Relaxed structures from a DFT study of a free-standing 0.68 nm thick (111) film of Pt (Fm-3m); 3 atomic layers, with 7.5 F atoms/nm² adsorbed in an ordered layer on the top face

They can include metastable forms, forms that only their symmetry keeps from distorting, and reference structures, such as a clean host or a free molecule. Many lattices were held, and may come from another functional.

A film (1 F and 6 Pt atoms), relaxed in PBEsol:
7
Lattice="4.1548 2.3988 0 -1.3849 2.3988 0 0 0 19.5" pbc="T T F"
Pt 0.157 1.483 7.367
Pt 1.536 3.879 7.399
Pt 2.895 3.063 9.637
Pt 0.13 3.067 9.656
Pt 1.464 2.238 11.928
Pt 2.854 4.639 11.854
F 1.5 2.269 13.851

A film (1 F and 6 Pt atoms), relaxed in PBEsol:
7
Lattice="4.1548 2.3988 0 -1.3849 2.3988 0 0 0 19.5" pbc="T T F"
Pt -0.019 1.155 7.366
Pt 1.419 3.554 7.376
Pt 0.009 3.056 9.602
Pt 2.769 3.075 9.732
Pt -0.011 0.531 11.941
Pt 1.401 2.95 11.942
F 0.005 2.918 13.577
